Calculated properties

Within HSE06-D3(BJ)//r²SCAN+rVV10, the reaction O-Al(iBu)2* + H2O → O-Al(iBu)(OH)* + isobutane (co-reactant's ligand exchange; following O-H* + Al(iBu)3 → O-Al(iBu)2* + isobutane; the grafted Al is bonded to one O and one OH of the surface) on hydroxylated α-Al2O3(0001) surface bearing 15.3 bridging OH per nm² (simulation cell of area 1.37 nm²) (remark: not checked against measurements) is found to have an adsorption energy before reaction (negative if bound) of -0.68 eV, a reaction energy (from the separated reactants to the separated products) of -1.60 eV, a reaction energy (from the separated reactants to the adsorbed products, before desorption) of -2.07 eV and a desorption energy of the gaseous product of 0.47 eV.

the transition state of the gas-phase protolysis Ta(OH)3I2 + H2O → Ta(OH)4I + HI (singlet path, step 2 of 2) was studied in ωB97X-D3(BJ), where its Ta-I distance (bond that the reaction breaks) equals 4.30 Å, its Ta-I Mayer bond order (bond that the reaction breaks) equals 0.04, its H-O distance (bond that the reaction breaks) equals 1.35 Å, its H-O Mayer bond order (bond that the reaction breaks) equals 0.26, its Ta-O distance (bond that the reaction forms) equals 2.03 Å and its Ta-O Mayer bond order (bond that the reaction forms) equals 0.78.

The etch step (*O)3SiF + Cl2(g) → (*O)2SiClF + *OCl (Cl2 breaking the Si-O back bond) on amorphous SiO2 with a surface OH concentration of 4.1 × 10¹⁴ cm⁻² (Si site, starting coordination 1 F (1.59 Å) + 3 O (1.60, 1.63, 1.63 Å), rupture of the 1.63 Å bond, lateral cell area 1.45 nm²) was studied in r²SCAN+rVV10 (remark: its electronic state is in doubt; one patch of a glass that a learned potential made; one site of one small amorphous model; the reference surface relaxed to a lower form; the surface is metastable, as it has a lower form), where its zero-point correction to the activation barrier (from the adsorbed state) equals -0.05 eV and its zero-point correction to the transition-state energy (relative to the separated reactants) equals -0.04 eV.

Within HSE06 on r²SCAN geometries, a Ga atom (bonded to 5 O; 3.93 Å from the defect) at interstitial H (charge -1; as H on metal; nearest metals Ga at 1.6 Å, Ga at 2.8 Å, Ga at 2.9 Å, Ga at 3.0 Å and Ga at 3.2 Å) in amorphous-phase Ga2O3 (remark: such values missed their lab check; a learned potential made the glass; usually not the lowest form at this charge) is found to have a quadrupole coupling C_Q of ⁷¹Ga of 16.8 MHz.

Within HSE06 on r²SCAN geometries, an O atom (bonded to 1 Ga and 2 Zn; 3.94 Å from the defect) at interstitial H (charge -1; as a hydroxyl; nearest metals Ga at 2.3 Å, Zn at 2.6 Å, Zn at 2.7 Å, Ga at 2.7 Å and Ga at 3.4 Å) in a-Ga-Zn-O (cation ratio Ga:Zn = 1:5) (remark: such values missed their lab check; a learned potential made the glass; metals trap two of the electrons, and in HSE06 such forms are almost never as stable as charge +1) is found to have a quadrupole coupling C_Q of ¹⁷O of 4.85 MHz.

Within r²SCAN, InGaZnO4 (R3m) with Tl on 11.1% of the Zn sites (1.4×10²¹ cm⁻³) (crystal with Ga and Zn in separate layers, periodic array of neutral dopants, at the undoped r2SCAN lattice, no spin-orbit coupling) (remark: not checked against measurements) is found to have a shift of the valence band edge on doping (aligned at the host's cores) of -0.101 eV, a spectral weight kept by the valence band edge of 92 %, a share of the valence band edge on Tl of 0.7 %, a shift of the conduction band edge on doping (aligned at the host's cores) of -0.296 eV, a spectral weight kept by the conduction band edge of 90 % and a share of the conduction band edge on Tl of 10 %.

Within RPBE on rescaled r²SCAN geometries, Cl in an interstitial position in PtAl2 (space group Fm-3m, #225) (energetically preferred kick-out site, Cl on the Pt site with the Pt atom pushed off-lattice, Cl coordinated by 8 Al, Cl2 molecule as Cl source) (remark: not checked against measurements; the lowest interstitial has a host atom off its site, which may take a high barrier to reach; in the undisturbed crystal it would dissolve less, bind to vacancies much more strongly and perhaps move faster) is found to have a solution energy (without zero-point energy) of 0.84 eV and a solution energy (with zero-point energy from r2SCAN) of 0.84 eV.

An In atom (bonded to 6 O at 2.13 to 2.42 Å) in amorphous In-Ga-Zn oxide (In:Ga:Zn = 3:2:1) (defect-free, quenched sample 6) was studied in HSE06 on r²SCAN geometries (remark: such values missed their lab check, which had only other elements; a learned potential made the glass), where its quadrupole coupling C_Q of ¹¹⁵In equals -113 MHz.

The reaction Sr* + 2 F* + iPrOH(g) → Sr vacancy + SrF(OiPr)(g) + HF(g) at a top Sr atom (originally bonded to 7 F) on (111) SrF2 surface (cell area 1.29 nm²) was studied in r²SCAN+rVV10 (remark: this method missed its lab check on which materials etch), where its overall reaction energy per atom removed equals 7.50 eV.

Within LDA, La-doped, O-deficient tetragonal Hf0.5Zr0.5O2 (P42/nmc) with La on 12.5% of cation sites and compensating vacancies on 3.12% of O sites (in-plane cell vectors of the polar phase's (001) plane scaled by +2% biaxial strain, own orientation of lowest energy, one special quasi-random Hf14Zr14La4O62 cell) (remark: the same calculation in r2SCAN+rVV10 missed its lab check; the polar phase is strongly distorted; the tetragonal cell is distorted, and is tetragonal only on average) is found to have an energy relative to the polar Pca21 film of -9.5 meV per formula unit.

A C atom (in a molecule with no bond to the surface; bonded to H and 2 C) of intact adsorbed 2,2,6,6-tetramethyl-3,5-heptanedione (enol) on (0001) surface of β-Si3N4 with NH2 and NH coverages of 6.0 and 6.0 nm⁻² (adsorbed at a surface density of 0.67 × 10¹⁴ per cm²) was studied in r²SCAN ΔSCF on r²SCAN+rVV10 geometries (remark: not checked against measurements), where its core-level C 1s binding-energy shift (relative to C bonded to H and 2 C in gaseous Hthd) equals -0.65 eV, its initial-state part of the C 1s shift (relative to C bonded to H and 2 C in gaseous Hthd) equals 0.10 eV and its final-state (screening) part of the C 1s shift (relative to C bonded to H and 2 C in gaseous Hthd) equals -0.75 eV.

Fe on Ga's site next to interstitial Li in wurtzite GaN (space group P63mc) (charge +1, spin 5/2, about Cs symmetry, nucleus: Fe with 4 N at 1.96 to 1.99 Å, part of the defect and with the most spin) was studied in DD-PBE0 on HSE06 geometries (remark: transition-metal guests' couplings missed their lab check; the orbital term is left out, and may be large), where its isotropic ⁵⁷Fe hyperfine coupling a equals -14.8 MHz and its axial ⁵⁷Fe hyperfine coupling b (A∥ = a + 2b) equals 0.05 MHz.

An In atom (bonded to 5 O and 1 H; to 5 O without the defect; 2.18 Å from the defect) at interstitial H (charge -1; as H on metal; nearest metals Zn at 1.6 Å, In at 2.2 Å, Zn at 2.4 Å, Zn at 3.1 Å and In at 3.3 Å) in a-In-Zn-O (cation ratio In:Zn = 1:2) was studied in LAK on r²SCAN geometries (remark: such values missed their lab check, which had only other elements; a learned potential made the glass; usually not the lowest form at this charge), where its quadrupole coupling C_Q of ¹¹⁵In equals 306 MHz.

Within ωB97M-V/SMD//B3LYP-D4, the aqueous cleavage of the Si-B bond of SiH2(OH)-BH3⁻ (a cluster model of boron-doped silicon) by water (helped by NH3) (3 further explicit waters, etchant at 1 mol/L, direct path with no adduct) (remark: this method missed its lab check) is found to have a Gibbs energy of the reactant complex relative to the separated reactants (25 °C) of 24.4 kJ/mol, a Gibbs energy of the first transition state relative to the separated reactants (2 H transfers, 25 °C) of 148.9 kJ/mol, a Gibbs energy of the intermediate relative to the separated reactants (with the bond whole, 25 °C) of 52.1 kJ/mol, a Gibbs energy of the second transition state relative to the separated reactants (Si-O forms, Si-B breaks and 2 H transfers, 25 °C) of 62.5 kJ/mol and a Gibbs energy of the product complex relative to the separated reactants (25 °C) of -71.5 kJ/mol.

Within r²SCAN, an N vacancy with added H near the interface of pseudomorphic Al0.25Ga0.75N on GaN(0001) (1.6 Å into the Al0.25Ga0.75N from interface 2, the N face, (000-1), of GaN against Al0.25Ga0.75N) (remark: one site in one model; not checked against measurements) is found to have a binding energy (positive if bound) relative to interstitial H 5.0 Å into the Al0.25Ga0.75N (Fermi level at the CBM of GaN) of 1.96 eV.

a free-standing (111) film of 5 cation layers cut from cubic (fluorite, Fm-3m) CeO2 (with 1 × (3 O replaced by 2 N) on each face per 51 Å² cell) was studied in PBEsol on r²SCAN+rVV10 geometries (remark: not checked against measurements), where its surface energy (mean of both faces, relative to the crystal and free NH3 and H2O at 0 K) equals 2.44 J/m2, its energy relative to the bulk cubic (fluorite, Fm-3m) phase and free NH3 and H2O at 0 K equals 777.1 meV per cation, its energy change from the bare film (per 3 O replaced by 2 N, taking up NH3 and giving off H2O, negative if favorable) equals 5.139 eV and its magnitude of the difference between its faces' vacuum levels equals 0.00 eV.

A Zr atom (in C7H11NZr; bonded to N and 5 C, and to 4 O of the surface) of the adsorbed product of the step O-H* + O-Zr(C5H5)(NMe2)2* → (O)2Zr(C5H5)(NMe2)* + HNMe2 (earlier: ZrCp(NMe2)3 binds at O-H and loses NMe2 as HNMe2) on hydroxylated monoclinic HfO2(-111), with 2.3 terminal OH and 2.3 bridging OH per nm² (coverage 0.76 per nm²) was studied in r²SCAN on r²SCAN+rVV10 geometries (remark: the product may have lower forms), where its Bader charge of Zr (ground state) equals 2.41 e, its Bader charge of Zr (with the core hole, counting its charge) equals 2.34 e and its adsorbate's gain of Bader electrons with the core hole (which overstates the charge transfer) equals 0.51.

Within r²SCAN, an additional nickel atom in the amorphous MgAl2O4 matrix (q = 0, average of the lowest-energy sites of the cells) (remark: this method missed its lab check; a learned potential made the glass) is found to have a distance from Ni to its nearest atom of 1.86 Å.

Within HISS, the oxygen vacancy with an added hydrogen atom near the interface of SiO2 deposited on the polar faces of GaN (2.5 Å into amorphous SiO2 from interface 1 (Ga face, (0001), of GaN)) (remark: one site in one model; the passivant doesn't stay bonded at the defect; not checked against measurements) is found to have a binding energy (positive if bound) relative to a free H atom (charge +1 before and after) of 4.07 eV and a binding energy (positive if bound) relative to a free H atom (Fermi level at the CBM of GaN) of 3.39 eV.

substitutional defect (CF)_S in an unsupported 2H-WS2 monolayer was studied in HSE06, where its most stable charge with Fermi level in mid gap equals -1 e, its highest stable charge equals 0.00 e and its lowest stable charge equals -1 e.

the reaction CH2C(O)CHCC* + O* → CHC(O)CHCC* + OH* on the Rh(100) surface was studied in RPBE//rev-vdW-DF2 (remark: the barrier may be too low, as DFT didn't follow the whole path), where its activation barrier from the separately adsorbed reactants equals 1.56 eV.

vacancy-compensated Li-doped wurtzite ZnO (Li on 8.33% of cation sites, vacancies on 4.17% of O sites) (zero pressure, single Zn44Li4O46 SQS realization, uniform (no nucleation or domain walls) switching through the layered hexagonal structure) was studied in r²SCAN+rVV10, where its mean travel of the anions relative to the cations equals 1.236 Å and its effective charge of an anion over its travel equals -2.01 e.

F on O's site in amorphous In-Ga-Zn oxide (In:Ga:Zn = 2:3:1) (at an O site originally bonded to Ga at 1.86 Å, Zn at 2.05 Å, In at 2.10 Å, In at 2.30 Å) was studied in HISS (remark: a learned potential made the glass; not checked against measurements; one site in one model), where its Fermi level, counted upwards from the conduction band minimum, at which the ion takes two electrons and parts into a neutral O vacancy and a distant ion (charge +1) equals 0.34 eV.

Within optB88-vdW//rev-vdW-DF2, the reaction MoO2Br2* → MoO2Br* + Br* on Mo(321) precovered with 7.2 CO per nm² (1.11 nm² cell) (remark: the same calculation in rev-vdW-DF2 missed its lab check on clean surfaces' barriers; the layer rearranges into a higher form than its reference, and a lower one may exist; it may split as it lands; the saddle has no imaginary mode on a rigid slab) is found to have an activation barrier from the adsorbed reactant of 0.57 eV.

Within HSE06, V_N near the SiO2/Al0.25Ga0.75N interface on the polar faces of Al0.25Ga0.75N (d = 5.8 Å from interface 2 into Al0.25Ga0.75N, (000-1) N-face of Al0.25Ga0.75N abutting SiO2, NN: 2 Al + 2 Ga) (remark: one site in one model; this method missed its lab check) is found to have an isotropic Ga-69 hyperfine coupling of the atom with the most spin (charge state 0) of 1514.0 MHz.

Within ωB97M-V/SMD//B3LYP-D4, rupture of the silicon–oxygen bond of the low-k organosilicate model compound Si(CH3)(OH)2-OSiH3 by the HF2⁻ anion in an aqueous medium (with 6 extra explicit water molecules and 1 M etchant, via an associative route) (remark: this method missed its lab check) is found to have a Gibbs energy barrier at 25 °C (largest rise from the reactants or any minimum reached first) of 65.4 kJ/mol, a log10 of the Eyring rate per bond in s⁻¹ (25 °C, 1 mol/L of etchant) of 1.3 and a log10 of the second-order Eyring rate constant per bond in L mol⁻¹ s⁻¹ (25 °C, dilute limit) of 1.3.

Within r²SCAN+rVV10, a surface O atom (bonded to H and 2 Zn; 1.8 Å below the adsorbate-free surface's top heavy atom) beside reacted HCl (split into Cl (on Zn) and H (on O)) on fluorinated w-ZnO(10-10), 11.9 F nm⁻² (adsorbed at a surface density of 0.75 × 10¹⁴ per cm²) (remark: the surface is metastable, as it has a lower form; other products may be lower) is found to have a bond length O-H of 0.97 Å, a shortest bond length O-Zn of 1.90 Å and a longest bond length O-Zn of 1.97 Å.

Within r²SCAN, O bound to the N vacancy in WN (space group Pm-3m, #221) (O coordinated by 4 W) is found to have a Bader charge of O of -1.26 e and a Bader volume of O of 10.2 Å³.

Within rev-vdW-DF2//r²SCAN+rVV10, the etch step (*Si)2(*SiH)Si(OH) + HBr(g) → (*Si)2SiBr(OH) + *SiH2 (HBr breaking the Si-Si dimer bond) on Si(100)-(2×1), with one OH and one H on each dimer, and every OH on the same side of the row (1.18 nm² cell) (remark: not checked against measurements; the surface is metastable, as it has a lower form) is found to have a reaction energy (from the separated reactants to the product) of -0.93 eV.

The ligand transfer Cl* + H(Me2amd) → Me2amd* + HCl (Me2amd = N,N'-dimethylacetamidinate), which hands Me2amd to a top La atom (originally bonded to 8 Cl) on (10-10) LaCl3 surface (cell area 1.96 nm²) was studied in r²SCAN+rVV10 (remark: not checked against measurements), where its adsorption energy before reaction (negative if bound) equals -1.50 eV, its reaction energy (from the separated reactants to the separated products) equals 0.53 eV, its reaction energy (from the separated reactants to the adsorbed products, before desorption) equals 0.33 eV and its desorption energy of the gaseous product equals 0.20 eV.

Within HSE06 on r²SCAN geometries, an O atom (bonded to 2 In and 1 Zn at 1.90 to 2.14 Å) in amorphous 10:1:1 indium-gallium-zinc oxide (sample 5, generated by quenching, no defect introduced) (remark: such values missed their lab check; a learned potential made the glass) is found to have a quadrupole coupling C_Q of ¹⁷O of -6.31 MHz.

A Ga atom (bonded to 4 O; to 5 O without the defect; 2.52 Å from the defect) at an O vacancy (charge +2; the missing O was bonded to 1 In and 2 Ga; nearest metals In at 2.4 Å, Ga at 2.5 Å, Ga at 2.6 Å, Ga at 2.8 Å and Ga at 3.2 Å) in a-In-Ga-O (cation ratio In:Ga = 1:2) was studied in LAK on r²SCAN geometries (remark: such values missed their lab check; a learned potential made the glass; includes a lasting rearrangement of the glass), where its quadrupole coupling C_Q of ⁷¹Ga equals 23.8 MHz.